Crystal  Space group  Case  Functional  Remark  Result
amorphous SiO₂ capacitor with TiN(001) electrodes and 1.7 excess O atoms per nm²  -  O atom (bonded to 2 Si at 1.57 to 1.59 Å with an angle of 154°; 2.5 Å from the defect's centre; 3.4 Å into the amorphous SiO2 from the electrode's outer plane) at interstitial O (1.8 Å into the amorphous SiO2 from the electrode's outer plane) in a stack  PBEsol ΔSCF on r²SCAN geometries  atoms' shifts narrowly missed their lab check; one small model of the interface; the shift's zero is unsure by a few tenths of an eV  core-level O 1s binding-energy shift (relative to the mean line 3 to 5.5 Å from the metal in the amorphous SiO2 without the defect) -0.31 eV; initial-state part of the O 1s shift (relative to the mean line 3 to 5.5 Å from the metal in the amorphous SiO2 without the defect) -0.58 eV; final-state (screening) part of the O 1s shift (relative to the mean line 3 to 5.5 Å from the metal in the amorphous SiO2 without the defect) 0.27 eV
β-gallium sesquioxide  #12  Be_{Ga}-Sn_{Ga}, charge 0, on the Ga site with 4 O at 1.84 to 1.87 Å and the Ga site with 6 O at 1.94 to 2.08 Å, atom: O with 1 Be at 1.91 Å, 1 Sn at 2.04 Å and 2 Ga at 2.09 to 2.10 Å, 1.9 Å from the defect  HSE06 ΔSCF on r²SCAN geometries  such values missed their lab check  core-level O 1s binding-energy shift (relative to the same site in the perfect crystal) -0.40 eV; core-level O 1s binding-energy shift (relative to the mean over O's sites in the perfect crystal) -0.30 eV
hexagonal La2O3  P-3m1  Al on La's site next to N on O's site, charge -1, on the O site with 4 La at 2.37 to 2.45 Å, atom: O with 1 Al at 1.82 Å and 3 La at 2.52 to 2.61 Å, 1.8 Å from the defect  r²SCAN ΔSCF  such values missed their lab check  core-level O 1s binding-energy shift (relative to the same site in the perfect crystal) 0.18 eV; core-level O 1s binding-energy shift (relative to the mean over O's sites in the perfect crystal) 0.31 eV; initial-state part of the O 1s shift (relative to the same site in the perfect crystal) -0.08 eV; final-state (screening) part of the O 1s shift (relative to the same site in the perfect crystal) 0.26 eV
m-HfO₂(001)/a-SiO₂ heterostructure  -  O atom (bonded to 1 H at 0.96 Å, 1 Si at 1.69 Å and 1 Hf at 2.40 Å; bonded to the added H; 1.0 Å into the amorphous SiO2 from the interface) at an O vacancy with added 2 H (charge +4; 0.5 Å into the amorphous SiO2 from the interface) in a stack  r²SCAN ΔSCF on HSE06 geometries  atoms' shifts narrowly missed their lab check; one small model of the interface; atoms move off their sites; the passivant doesn't stay bonded at the defect; includes this model's interface dipole  core-level O 1s binding-energy shift (relative to the mean line inside the monoclinic HfO2 without the defect) 4.56 eV
amorphous In-Ga-Zn-O (In:Ga:Zn = 2:1:2)  -  O atom (neighbours Ga at 1.87 Å (which has 4 O), In at 2.06 Å (4 O), In at 2.09 Å (5 O)), defect-free quenched configuration #7  r²SCAN ΔSCF  not checked against measurements; a learned potential made the glass  core-level O 1s binding-energy shift (relative to its element's mean in the defect-free film) 0.33 eV
amorphous In-Ga-Zn-O (In:Ga:Zn = 5:1:6)  -  O atom (of a hydroxyl; neighbours In at 2.23 Å (which has 6 O), In at 2.30 Å (6 O), In at 2.48 Å (6 O); H at 0.974 Å; 0.97 Å from the defect) at interstitial H (charge +1; as a hydroxyl; nearest metals In at 2.6 Å, Zn at 2.7 Å, In at 2.8 Å, In at 2.8 Å and Ga at 2.9 Å)  LAK ΔSCF on r²SCAN geometries  a learned potential made the glass; without the cell's charged background, about 0.2 eV higher per unit of positive charge  core-level O 1s binding-energy shift (relative to its element's mean in the defect-free film) 1.65 eV
amorphous InGaZn₄O₇ capped with amorphous Al₂O₃  -  O atom (bonded to 1 H at 0.96 Å, 1 Zn at 2.00 Å and 1 In at 2.29 Å; bonded to the added H; 6.0 Å into the amorphous InGaZn4O7 from the interface) at Sn on Zn's site with added H (charge +3; 6.2 Å into the amorphous InGaZn4O7 from the interface) in a stack  r²SCAN ΔSCF on HSE06 geometries  atoms' shifts narrowly missed their lab check; one small model of the interface; includes a wider rearrangement of the stack  core-level O 1s binding-energy shift (relative to the same atom without the defect) 2.94 eV
magnesium monoxide  -  Sc_{Mg}-V_{O}, charge +1, atom: O with 1 Sc at 2.10 Å and 5 Mg at 2.13 to 2.14 Å, 2.1 Å from the defect  r²SCAN ΔSCF  such values missed their lab check  core-level O 1s binding-energy shift (relative to the perfect crystal) 0.59 eV; initial-state part of the O 1s shift (relative to the perfect crystal) 0.93 eV; final-state (screening) part of the O 1s shift (relative to the perfect crystal) -0.34 eV